First-principles data

Task: estimate the vdW-DF-cx result for neutral indium on the phosphorus site (site 1 of 4) in InAl3P4 (space group R3m) (vs. pure elements, 32 atoms/cell) (remark: doubtful: it includes the strain energy of another functional's geometry).
Answer: formation energy E_f 2.71 eV

Task: estimate the PBEsol result for neutral nickel on the gallium site (11-fold site) in MgNi6Ga8 (space group R-3) (vs. pure elements, 30 atoms/cell).
Answer: formation energy E_f 1.18 eV

Q: What does r2SCAN+SOC give for the (110) surface plane of TiTaNbIr (space group F-43m) (slab thickness = 8.9 Å) (remark: doubtful: it includes the strain energy of another functional's geometry)?
A: The surface energy σ is 2.54 J m⁻².

Q: What does HSE06 give for the (010) surface plane of Ti4MoBi (space group C2/m) (slab thickness = 6.8 Å)?
A: The vacuum work function is 3.35 eV.

Task: estimate the r2SCAN result for the (010) surface plane of La3NTeSe (space group P21/m) (slab thickness = 8.4 Å).
Answer: vacuum work function 2.81 eV

Q: What does RS-DDH give for a neutral H interstitial in LiSrCrF6 (space group P312) (27-atom cell)?
A: The calculated electronic gap between occupied and empty levels is 5.722 eV, the net spin magnetisation per cell is 10 μ_B and the largest local magnetic moment (spin contribution) is 3.708 μ_B.

Task: estimate the r2SCAN result for a slab model of the (100) surface of HfGeTe (roughly 10 Å in thickness, outermost Ge sites occupied by Si).
Answer: calculated band-gap energy 0.00 eV

Task: estimate the SevenNet-0 (machine-learned potential) result for LaNiPt3Ga6 (space group P-6m2).
Answer: formation energy -0.73 eV/atom

Task: estimate the r2SCAN result for MnBiO4 (space group Cmmm).
Answer: cell volume per atom 12.0 Å^3/atom

Task: estimate the PBEsol result for palladium incorporated on the ruthenium sublattice (site 1 of 2) in Hf5Ru3 (space group P4/mmm) (1 of 12 replaced).
Answer: substitution energy E_sub -0.02 eV

Task: estimate the HSE12s result for Pd3Au2Al (space group C2/m).
Answer: DOS near EF (about ±0.4 eV) 0.219 states/eV per atom

Task: estimate the r2SCAN result for molybdenum incorporated on the titanium sublattice (14-fold site) in Ti3MnRh2 (space group P4/mmm) (1 of 12 replaced).
Answer: length of lattice vector a 3.052 Å, lattice parameter c 9.102 Å, avg. dopant–NN distance (14 neighbors) 2.811 Å and ΔV/V (per-atom volumes) 0.174 %

Q: What does N12 give for phosphorus incorporated on the selenium sublattice (site 1 of 2) in La5AlSe8 (space group I-4) (1 of 16 replaced) (remark: doubtful)?
A: The substitution energy E_sub is 0.87 eV.

Q: What does HSE06 give for the (110) surface plane of Zr3Se4 (space group C2/m) (slab thickness = 10.4 Å)?
A: The calculated band-gap energy is 0.00 eV.

Task: estimate the r2SCAN result for the (11-20) surface of K4MgCdSn2 (space group P-6m2) (13.0 Å film).
Answer: ionization energy 2.89 eV

Task: estimate the N12 result for Co10NiPtAl4 (space group Imm2).
Answer: net magnetic moment μ 0.76 Bohr magnetons per atom